DFT results

r²SCAN predicts that cubic Hf1 O8 Pb6 in Fm-3m, #225 (remark: doubtful) has a hole mass (harmonic mean over directions) of 0.389 m_e.

N12 gives the (100) surface of Ti8Si in I4/mmm (8.6 Å film) a density of states within about 0.2 eV of the Fermi level of 1.379 states/eV per atom.

r2SCAN+rVV10 predicts that a substitutional Cl impurity at the S site (Cl_S) in tetragonal Ba1 La2 S4 in I-42d, #122 (1 of 16 replaced) has a substitution energy of 0.57 eV.

PBEsol predicts that a substitutional Ga impurity at the Nb site (Ga_Nb) in scheelite LaNbO₄ (1 of 8 replaced) has a net spin moment of the cell of 2 μB and a largest spin moment on one atom of 0.271 μB.

HSE06 predicts that the (10-10) surface of Cs4BeP2 in R-3m (5.2 Å film) has a theoretical smallest direct gap of 0.412 eV.

BLYP gives tetragonal Ba1 Ir1 P2 Rh1(100) surface in I-4m2, #119 (d_slab = 7.8 Å) (remark: doubtful: the cells may differ in a second way, such as a distortion that only some of them made, so their differences needn't come from the stated change) a work function of 3.51 eV.

r²SCAN predicts that monoclinic Cl5 Co1 La4(100) surface in C2/m, #12 (d_slab = 16.0 Å) has a mean distance to the nearest neighbour of 2.750 Å, a distance between the film's outermost nuclei of 14.33 Å and a shortest distance between two atoms of 2.357 Å.

SevenNet-l3i5 (machine-learned potential) gives rhombohedral Ir1 Ni1 Si4(11-20) surface in R-3m, #166 (d_slab = 5.9 Å) a surface energy of 1.24 J/m².

r²SCAN gives Br substituting for S (site 3 of 6) in Hg2Zn2S3Te in Pm (1 in 12) a substitution energy of 0.41 eV.

PBEsol predicts that hexagonal Co1 In8(10-10) surface in P-62m, #189 (d_slab = 20.2 Å) has a surface energy of 0.56 J/m².

r²SCAN gives a neutral Si vacancy (V_Si) (5-fold site) in tetragonal Cu4 Si3 Sr2 Zn1 in P-4m2, #115 (30-atom supercell) a mean outward shift of the defect site's first shell of neighbours of 0.394 Å and a largest shift of a host atom of 0.549 Å.

PET-OMat-S (machine-learned potential) predicts that orthorhombic ordered Mg₂AgIn₀.₅Ga₀.₅S₄ in Amm2, #38 has a volume of 23.3 Å³ per atom.